Q: What does r²SCAN give for an O atom (bonded to 1 In, 2 Ga and 1 Zn; 3.60 Å from the defect) at interstitial H (charge +1; as a hydroxyl; nearest metals Ga at 2.5 Å, Zn at 2.5 Å, Zn at 2.7 Å, Ga at 2.7 Å and Ga at 2.8 Å) in a-InGaZnO4 (remark: not checked against measurements; a learned potential made the glass; includes a lasting rearrangement of the glass; without the cell's charged background, about 0.2 eV higher per unit of positive charge; with the core hole its sign may differ)?
A: The initial-state O 1s core-level binding energy shift relative to the O average in the defect-free film is 0.47 eV and the initial-state O 1s core-level shift (CLS) from the same atom's binding energy in the pristine structure is 0.14 eV.